Simulation summary

With PBEsol, we obtain for rhombohedral Sr2BiNbO6 in R-3 a ΔHf of -2.54 eV per atom.

With vdW-DF, we obtain for tetragonal TaTi3C2N2 in I4/mmm a ΔHf of -1.42 eV per atom.